Calculated properties

formula & symmetry & case & theory & remark & result \\
\hline
Y₂PdPtAu₂Ag₂ & C222 & - & SG4 & - & electronic density of states near the Fermi level (within about 0.4 eV) 0.378 states/eV per atom; ΔH_mix relative to YPdAuAg (I4̄m2) and YPtAuAg (I4̄m2) -1.205 meV/atom \\
Ti₄C₅ & I4/m & - & GFN1-xTB (tight binding) & - & V/N 10.6 Å³ per atom \\
SrAlSi₂ & P3̄m1 & - & r²SCAN & - & electrical resistivity at 300 K 63.2 micro-ohm cm \\
YZnSbO & P4/nmm & - & HSE & - & conduction-band effective mass 1.03 m0 \\
In₄GaAs₃Sb₂ & R3m & - & GGA-PBEsol & - & incompressibility 50 GPa \\
Ti4C3N & Cmmm & - & TM & - & electronic density of states near the Fermi level (within about 0.2 eV) 0.222 states/eV per atom \\
HgZn₃Te₄ & P3m1 & - & PET-OMAD-S (machine-learned potential) & without LO-TO splitting & ω_max(Γ) 191 1/cm \\
CdZn₃W₄O₁₆ & P2 & (100)-plane biaxial strain: -1% & r2SCAN+D3(BJ)-ATM & - & mean electronic dielectric constant ε∞ 4.833; long-wavelength refractive index n∞ averaged over polarisation directions 2.198 \\
CaCu₄P₂ & R3̄m & (0001)-plane biaxial strain: -0.5% & HSE & - & electronic density of states near the Fermi level (within about 0.2 eV) 0.113 states/eV per atom; total energy per atom referenced to zero strain 0.604 meV/atom; mean in-plane stress (negative in compression) -1.264 GPa \\
Y₂Pd₄SnSi₃ & Amm2 & - & GGA-PBEsol & - & lowest zone-center optical phonon frequency (negative if imaginary) 72.15 1/cm \\
PdAuIn2 & P-3m1 & -3% biaxial strain in the (0001) plane & r2SCAN-L & - & V/N 21.4 Å³ per atom \\
BaSrLaTaO₆ & Cm & - & SevenNet-0 (machine-learned potential) & without LO-TO splitting & ω_max(Γ) 744 1/cm \\
NiAs-type barium oxide & - & +2.4% uniaxial strain parallel to [11̄00] & GGA-PBEsol & - & total energy per atom referenced to zero strain 2.472 meV/atom; uniaxial stress (tension positive) 1.780 GPa \\
In6NP2As3 & P3m1 & +2% biaxial strain in the (0001) plane & GFN1-xTB (tight binding) & - & V/N 26.0 Å³ per atom \\
Ba₄Li₃AgAs₄ & Imm2 & using the Ba₄Li₃AgP₄ cell parameters & r²SCAN & - & lowest zone-center optical phonon frequency (negative if imaginary) 70.20 1/cm \\
Hg₄Mg₃Se₂Te₅ & R3m & - & GGA-PBEsol & - & lowest zone-center optical phonon frequency (negative if imaginary) 13.19 1/cm \\